First-principles data

## MnRh3B2C2 [P-6m2]
SevenNet-l3i5 (machine-learned potential) results
volume: 10.3 Å³/atom